DFT results

[r2SCAN] Mg2Rh2Al (P4/mbm), (100) surface, 12.6 Å film: electronic DOS in a window of about ±0.2 eV centered on the Fermi energy = 0.387 states/eV per atom
[HSE06] hexagonal SnZr4PN2 (P-6m2): electronic DOS in a window of about ±0.2 eV centered on the Fermi energy = 0.272 states/eV per atom
[r2SCAN] tetragonal Ti2HfC3 (110) surface (I4/mmm), d_slab = 13.3 Å: electronic DOS in a window of about ±0.2 eV centered on the Fermi energy = 0.137 states/eV per atom
[LDA] monoclinic Cu5Rh (C2/m): electronic DOS in a window of about ±0.2 eV centered on the Fermi energy = 0.472 states/eV per atom
[PBEsol] monoclinic MoTi3C4 (010) surface (C2/m), d_slab = 7.6 Å: electronic DOS in a window of about ±0.2 eV centered on the Fermi energy = 0.367 states/eV per atom
[HSE06] Ti4TaRu3Cu2 (R3m), (11-20) surface, 4.3 Å film: electronic DOS in a window of about ±0.2 eV centered on the Fermi energy = 0.765 states/eV per atom
[r2SCAN] trigonal Sn2InPd2Au (11-20) surface (P-3m1), d_slab = 6.8 Å: electronic DOS in a window of about ±0.2 eV centered on the Fermi energy = 0.368 states/eV per atom
[r2SCAN] CaInAs (P4/nmm), (110) surface, 11.7 Å film: electronic DOS in a window of about ±0.2 eV centered on the Fermi energy = 0.243 states/eV per atom